{"compound": "monoclinic Ga₂IBr", "space_group": "#12", "system": "-0.8% isotropic strain within the (001) plane", "method": "rev-vdW-DF2", "elastic strain energy [meV/atom]": 0.733, "⟨σ_∥⟩ (tension positive) [GPa]": -0.356}
{"compound": "P2-sodium cobalt oxide", "system": "applied [1-100]–[0001] shear of +3%", "method": "GGA-PBEsol", "elastic strain energy [meV/atom]": 1.588, "τ [GPa]": 1.806}
{"compound": "V3PtB4", "space_group": "Pmmm", "system": "+3% biaxial strain in the (001) plane, other dimensions held", "method": "PET-OMAD-S (machine-learned potential)", "elastic strain energy [meV/atom]": 28.32, "⟨σ_∥⟩ (tension positive) [GPa]": 15.10}
{"compound": "orthopyroxene magnesium metagermanate", "system": "-0.75% isotropic strain within the (001) plane", "method": "rigid-ion Morse (force field)", "elastic strain energy [meV/atom]": 0.714, "⟨σ_∥⟩ (tension positive) [GPa]": -1.287}
{"compound": "tetragonal BaMoS₄", "space_group": "#88", "system": "(001) biaxial strain, ε_∥ = +2.4%, ε_⊥ = 0", "method": "GGA-PBEsol", "elastic strain energy [meV/atom]": 6.294, "⟨σ_∥⟩ (tension positive) [GPa]": 1.598}
{"compound": "rhombohedral Hg₂Mg₅S₄Se₃", "space_group": "#160", "system": "(11-20) biaxial strain, ε_∥ = +4.5%, ε_⊥ = 0", "method": "GGA-PBEsol", "elastic strain energy [meV/atom]": 33.97, "⟨σ_∥⟩ (tension positive) [GPa]": 4.507}
{"compound": "tetragonal K₂CdSiTe₄", "space_group": "#121", "system": "+2% isotropic strain within the (110) plane", "method": "r²SCAN", "elastic strain energy [meV/atom]": 3.719, "⟨σ_∥⟩ (tension positive) [GPa]": 0.858}
{"compound": "orthorhombic Ba₂InP₂", "space_group": "#36", "system": "(001) biaxial strain, ε_∥ = +1.5%, ε_⊥ = 0", "method": "SevenNet-0 (machine-learned potential)", "remark": "doubtful: it relaxed to a cell whose proportions differ from the given one's by over 8%", "elastic strain energy [meV/atom]": 3.458, "⟨σ_∥⟩ (tension positive) [GPa]": 1.056}
{"compound": "trigonal VTi₂Si₃C₆", "space_group": "#156", "system": "+2% uniaxial deformation along [11-20], cell otherwise fixed", "method": "MACE-MPA-0 (machine-learned potential)", "elastic strain energy [meV/atom]": 4.193, "σ_uniaxial (tensile > 0) [GPa]": 5.683}
{"compound": "A15 V3Ir", "space_group": "Pm-3n", "system": "+3% shear strain between [110] and [001]", "method": "GGA-PBEsol", "elastic strain energy [meV/atom]": 4.119, "τ [GPa]": 3.312}
{"compound": "trigonal In₂Ga₂N₃As", "space_group": "#156", "system": "uniaxial strain ∥ [0001]: -0.8%", "method": "PET-OMAD-S (machine-learned potential)", "elastic strain energy [meV/atom]": 0.479, "σ_uniaxial (tensile > 0) [GPa]": -1.248}
{"compound": "scheelite-type scandium orthovanadate", "system": "+0.5% isotropic strain within the (001) plane", "method": "r²SCAN", "elastic strain energy [meV/atom]": 0.474, "⟨σ_∥⟩ (tension positive) [GPa]": 1.731}
{"compound": "monoclinic In₃GaSe₃S", "space_group": "#8", "system": "+2% isotropic strain within the (100) plane", "method": "MACE-MPA-0+D3(BJ) (machine-learned potential)", "elastic strain energy [meV/atom]": 6.526, "⟨σ_∥⟩ (tension positive) [GPa]": 1.776}
{"compound": "trigonal CaRhO₆Br", "space_group": "#149", "system": "(0001) biaxial strain, ε_∥ = +2.4%, ε_⊥ = 0", "method": "GGA-PBEsol", "elastic strain energy [meV/atom]": 13.70, "⟨σ_∥⟩ (tension positive) [GPa]": 7.199}
{"compound": "Si2C3", "space_group": "Imma", "system": "+0.8% biaxial strain in the (010) plane", "method": "HSE06+D3(BJ)", "elastic strain energy [meV/atom]": 2.942, "⟨σ_∥⟩ (tension positive) [GPa]": 5.548}
{"compound": "Ga7AlTeSe7", "space_group": "P3m1", "system": "+1% uniaxial strain along [1-100], other dimensions held", "method": "r2SCAN+D3(BJ)", "elastic strain energy [meV/atom]": 0.653, "σ_uniaxial (tensile > 0) [GPa]": 0.976}